Calculated properties

- tungsten thermal ALD on the W(110) surface by alternating WO2Cl2 and CO pulses, doses: 10 Pa for 2 s then 100 Pa for 10 s, with 5 s purges: a mean-field microkinetic model on optB88-vdW//rev-vdW-DF2 (worse than guessing on published processes) (remark: this model missed its lab check; saturation is unsure, as dense layers rebuild the surface; no growth of W, with solid C favoured; that may be false, as this functional puts deposition too far uphill) net growth per cycle of tungsten at a deposition temperature of 200 °C 0.00 atoms/nm², net growth per cycle of tungsten at a deposition temperature of 300 °C 0.00 atoms/nm²